When the gas-phase dissociative ionization e⁻ + ZnEt(OSiH3) → ZnEt + SiH3O⁺ (rearranged) + 2 e⁻ is calculated with CCSD(T)//ωB97X-D3(BJ) (remark: not checked against measurements), the thermochemical onset at 0 K is 10.98 eV.
When the gas-phase electron–TiClI collision process yielding the TiI⁺ fragment ion, a neutral Cl atom and 2 free electrons is calculated with B2GP-PLYP-D3(BJ)//ωB97X-D3(BJ) (remark: not checked against measurements), the thermochemical onset at 0 K is 11.80 eV.
When the gas-phase dissociative ionization e⁻ + C2H5I → CH2ICH2⁺ (rearranged) + H + 2 e⁻ (parent molecule: iodoethane) is calculated with CCSD(T)//ωB97X-D3(BJ), the thermochemical onset at 0 K is 11.40 eV.
We ran B2GP-PLYP-D3(BJ)//ωB97X-D3(BJ) on the gas-phase dissociative ionization e⁻ + Cu(thd) → Cu + thd⁺ (rearranged) + 2 e⁻ (thd: 2,2,6,6-tetramethyl-3,5-heptanedionato) (remark: not checked against measurements) and found that its thermochemical onset at 0 K is 9.54 eV.
When the gas-phase dissociative ionization e⁻ + Mo(NtBu)2(NH2) → Mo(NtBu)(NH2)⁺ + NtBu + 2 e⁻ is calculated with r2SCAN-D4//ωB97X-D3(BJ) (remark: not checked against measurements), the thermochemical onset at 0 K is 11.19 eV.
We ran PBE0-D3(BJ)//ωB97X-D3(BJ) on the loss of I⁻ from InI3 on gas-phase electron attachment to leave neutral InI2 (remark: not checked against measurements) and found that its thermochemical onset at 0 K is -0.43 eV.
We ran PBE0-D3(BJ)//ωB97X-D3(BJ) on the loss of Br⁻ from SiF2Br on gas-phase electron attachment to leave neutral SiF2 (remark: not checked against measurements) and found that its thermochemical onset at 0 K is -1.14 eV.
When the gas-phase dissociative ionization e⁻ + WFCl3 → WFCl2⁺ + Cl + 2 e⁻ is calculated with r2SCAN-D4//ωB97X-D3(BJ) (remark: not checked against measurements; a ground state's spin is unsure), the thermochemical onset at 0 K is 12.09 eV.
When the gas-phase dissociative electron attachment e⁻ + PH2I → PH2⁻ + I is calculated with r2SCAN-D4//ωB97X-D3(BJ) (remark: not checked against measurements), the thermochemical onset at 0 K is 0.96 eV.
We ran B2GP-PLYP-D3(BJ)//ωB97X-D3(BJ) on the gas-phase electron-impact dissociative ionization SiClBrI2 + e⁻ → I⁺ + SiClBrI + 2e⁻ (remark: not checked against measurements) and found that its thermochemical onset at 0 K is 13.20 eV.
We ran ωB97M-V//ωB97X-D3(BJ) on the process e⁻ + W(OH)4 → W(OH)3⁻ + OH (DEA, gas phase) (remark: not checked against measurements) and found that its thermochemical onset at 0 K is 3.61 eV.
When the gas-phase ion-pair formation e⁻ + GeH3Me → GeH2Me⁺ + H⁻ + e⁻ is calculated with r2SCAN-D4//ωB97X-D3(BJ) (remark: not checked against measurements), the thermochemical onset at 0 K is 10.24 eV.
When the electron-induced breakup of a free RuO2H2 molecule into structurally rearranged Ru(O)H2⁺, a neutral oxygen atom and 2 outgoing electrons is calculated with r2SCAN-D4//ωB97X-D3(BJ) (remark: not checked against measurements), the thermochemical onset at 0 K is 13.92 eV.
We ran CCSD(T)//ωB97X-D3(BJ) on the loss of F⁻ from OsO2F on gas-phase electron attachment to leave neutral OsO2 (remark: not checked against measurements; some of this molecule's thresholds have a large triples correction) and found that its thermochemical onset at 0 K is 1.63 eV.
We ran ωB97M-V//ωB97X-D3(BJ) on the gas-phase electron-impact dissociative ionization C2H3F + e⁻ → F⁺ + C2H3 + 2e⁻ (parent molecule: fluoroethylene) and found that its thermochemical onset at 0 K is 22.79 eV.
We ran r2SCAN-D4//ωB97X-D3(BJ) on the gas-phase dissociative ionization e⁻ + Mo(iPr)F5 → Mo(iPr)F4⁺ (as loosely held pieces) + F + 2 e⁻ (remark: not checked against measurements; a ground state's spin is unsure; DFT may falsely share the charge between the ion's pieces) and found that its thermochemical onset at 0 K is 12.58 eV.
We ran B2GP-PLYP-D3(BJ)//ωB97X-D3(BJ) on the gas-phase electron–TaF4(NH2) collision process yielding the TaF3(NH2)⁺ fragment ion, a neutral F atom and 2 free electrons (remark: not checked against measurements) and found that its thermochemical onset at 0 K is 13.01 eV.
We ran B2GP-PLYP-D3(BJ)//ωB97X-D3(BJ) on the loss of I⁻ from FeI2(CO)4 on gas-phase electron attachment to leave neutral FeI(CO)4 (remark: not checked against measurements) and found that its thermochemical onset at 0 K is -1.87 eV.
We ran ωB97M-V//ωB97X-D3(BJ) on gas-phase dissociative attachment (e + TiCl3(NSi2H6) → NSi2H6⁻ + TiCl3) (remark: not checked against measurements) and found that its thermochemical onset at 0 K is 0.58 eV.
We ran CCSD(T)//ωB97X-D3(BJ) on the gas-phase dissociative ionization e⁻ + MoFCl2 → MoCl2 + F⁺ + 2 e⁻ (remark: not checked against measurements) and found that its thermochemical onset at 0 K is 22.53 eV.
We ran B2GP-PLYP-D3(BJ)//ωB97X-D3(BJ) on the process e⁻ + GeH(GeH3) → GeH⁻ + GeH3 (DEA, gas phase) (remark: not checked against measurements) and found that its thermochemical onset at 0 K is 1.29 eV.
We ran CCSD(T)//ωB97X-D3(BJ) on the gas-phase ion-pair formation e⁻ + Hacac → CH3C(OH)CHCO⁺ + CH3⁻ + e⁻ (parent molecule: acetylacetone (enol)) (remark: not checked against measurements) and found that its thermochemical onset at 0 K is 10.00 eV.
When the gas-phase dissociative electron attachment e⁻ + Ga(MeCp) → Ga⁻ + MeCp is calculated with B2GP-PLYP-D3(BJ)//ωB97X-D3(BJ) (remark: not checked against measurements; an atom's spin-orbit lowering may be too small), the thermochemical onset at 0 K is 3.46 eV.
We ran B2GP-PLYP-D3(BJ)//ωB97X-D3(BJ) on the gas-phase dissociative ionization e⁻ + GaPhCl2 → GaCl2 + Ph⁺ + 2 e⁻ (remark: not checked against measurements) and found that its thermochemical onset at 0 K is 11.94 eV.